According to PBEsol, a neutral V(Cu) center (site 3 of 4) in tetragonal PtPd2Cu9 in P4/mmm (48-atom supercell) has a density of states within about 0.4 eV of the Fermi level of 0.448 states/eV per atom.

At the r²SCAN level, a neutral V(Ta) center in tetragonal TaPt in P4/nmm (32-atom supercell) shows a density of states within about 0.4 eV of the Fermi level of 0.516 states/eV per atom.

At the r²SCAN level, a Mg(Li) center in rhombohedral LiRuO3 in R-3c (1 out of 8) (remark: doubtful: a missing or small moment may come from starting with too little spin, or none) shows a density of states within about 0.4 eV of the Fermi level of 0.607 states/eV per atom.

According to r²SCAN, hexagonal Zr6Ni2LiCu3Al6 in P-6 has a density of states within about 0.4 eV of the Fermi level of 0.532 states/eV per atom and an energy of mixing from Zr3NiCu2Al3 and Zr3NiLi2Al3 in the P-62m structure of 2.999 meV/atom.

At the r²SCAN level, a neutral V(Pd) center (next to 6 Pd and 6 Pt) in orthorhombic Pt4Pd3 in Immm (35-atom supercell) shows a density of states within about 0.4 eV of the Fermi level of 1.518 states/eV per atom.

At the r2SCAN+rVV10 level, a neutral Mo(i) center in trigonal NbMo3S2Se6 in P3m1 (36-atom supercell) shows a density of states within about 0.4 eV of the Fermi level of 0.239 states/eV per atom.

At the r2SCAN+SOC level, a C(S) center (site 2 of 2) in monoclinic ordered Hf0.5Zr1.5S3 in C2/m (1 out of 18) (remark: doubtful: the cells may differ in a second way, such as a distortion that only some of them made, so their differences needn't come from the stated change) shows a density of states within about 0.4 eV of the Fermi level of 0.354 states/eV per atom.

According to PBEsol, monoclinic Zr4CO in P2/m has a density of states within about 0.4 eV of the Fermi level of 0.805 states/eV per atom.